Computed values

Crystal & Symmetry & System & Method & Result \\
\hline
Ba1 F4 Sn1 & P4/nmm, no. 129 & biaxially strained by -2.4% in the (001) plane, cell otherwise fixed & HSE06 hybrid DFT & theoretical band gap 4.4 eV \\
ordered Sn₀.₇₅Ge₀.₂₅O₂ & P2, no. 3 & - & rigid-ion Morse (force field) & volume 11 Å³/atom \\
Cu2Ga2SeSTe2 & - & sheet & GGA-PBEsol & theoretical band gap 0.0 eV \\
Ba3 O9 Ti2 Zr1 & Cmm2, no. 35 & ε_biax = +1.6% in the (100) plane & GGA-PBEsol & volume 14 Å³/atom \\